Within r2SCAN+rVV10, CuPCl [C2/m] is found to have a volume per atom of 21.5 Å3/atom. tetragonal FeZrO4 (iron zirconium oxide) [I4/mcm] was studied in r2SCAN+U, where its E_form equals -2.48 eV/atom. monoclinic Cu3VS3 (copper vanadium sulfide) [P2] was studied in r2SCAN+rVV10, where its volume per atom equals 17.0 Å3/atom. orthorhombic Co2IBr3 [P2221] was studied in r2SCAN+U, where its crystallographic density Dx equals 4.05 g cm⁻³ and its decomposition energy ΔEd (compound minus competing phases) equals 13 meV/atom. Within GGA-PBEsol, monoclinic YNb3C3 (yttrium niobium carbide) [Cm] is found to have a magnetic moment of 0.00 Bohr magnetons per atom. orthorhombic MgB7 (magnesium boride) [Amm2] was studied in r²SCAN, where its crystallographic density Dx equals 2.52 g cm⁻³, its decomposition energy ΔEd (compound minus competing phases) equals 124 meV/atom and its cohesive energy Ec equals 5.67 eV/atom. Measurements on MgB7 (MgAlB14 type, Imma) find a density of 2.59 g/cm³ (powder). tetragonal Mo4B (molybdenum boride) [P4/mbm] was studied in r²SCAN, where its magnetic moment equals 0.00 Bohr magnetons per atom. Within r²SCAN, TiNbSn2 [R-3m] is found to have an E_form of -0.26 eV/atom. tetragonal Co3MoN4 (cobalt molybdenum nitride) [I-42m] was studied in r2SCAN+DMFT at 600 K with a fixed double counting, paramagnetic, where its DMFT spectral gap in the paramagnetic state equals 0.0 eV, its largest equal-time local moment along one axis in DMFT equals 1.70 μB and its DMFT long-time local moment along one axis in the paramagnetic state, maximum over sites equals 0.67 μB. Within r²SCAN, rhombohedral Be3B6C2 [R-3c] is found to have a crystallographic density Dx of 2.22 g cm⁻³, a decomposition energy ΔEd (compound minus competing phases) of 540 meV/atom, a cohesive energy Ec of 5.48 eV/atom and a density of states at the Fermi energy of 0.06 per eV per atom. monoclinic MnRhO2(SeO3) [P21/c] was studied in HSE06+D3, where its E_form equals -1.17 eV/atom. trigonal TaGaC (tantalum gallium carbide) [P3m1] was studied in r²SCAN, where its crystallographic density Dx equals 11.03 g cm⁻³, its cohesive energy Ec equals 6.41 eV/atom and its density of states at the Fermi energy equals 0.217 per eV per atom. monoclinic LiCrB2O4F2 [C2/c] was studied in r2SCAN+U, where its volume per atom equals 8.6 Å3/atom. Within HSE, cubic Rb2ScInF6 (rubidium scandium indium fluoride) [Fm-3m] is found to have a calculated band-gap energy of 4.77 eV. Within r2SCAN+rVV10, monoclinic FeInIrS5 (iron indium iridium sulfide) [C2/m] is found to have a volume per atom of 17.2 Å3/atom. cubic BaHg3Sc2Os2O12 [Pn-3] was studied in r2SCAN+rVV10, where its calculated band-gap energy equals 0.29 eV. Cr2Be17 [R-3m] (no spin) was studied in r²SCAN, where its crystallographic density Dx equals 2.75 g cm⁻³, its cohesive energy Ec equals 3.77 eV/atom and its density of states at the Fermi energy equals 0.429 per eV per atom. orthorhombic Sr3Al2N4 (strontium aluminum nitride) [Pnma] was studied in r²SCAN, where its volume per atom equals 15.6 Å3/atom. Within r2SCAN+U+rVV10, the (01-12) surface of rhombohedral Rb4MnCl6 (rubidium manganese chloride) [R-3c] is found to have a surface energy of 0.33 J m-2. orthorhombic InAsSe3 [Pmn21] was studied in r2SCAN+rVV10, where its calculated band-gap energy equals 0.37 eV. Within r²SCAN, orthorhombic PtAlNbO6 (platinum aluminum niobium oxide) [P21212] is found to have a volume per atom of 10.3 Å3/atom. monoclinic MgIrAs2Se6 [P21/m] was studied in r2SCAN+rVV10, where its volume per atom equals 22.0 Å3/atom. CdAs2 [I4122] was studied in HSE, where its volume per atom equals 25.5 Å3/atom. Within r²SCAN, the (0001) surface of PbTiTeO6 [P-31c] is found to have a surface energy of 0.38 J m-2.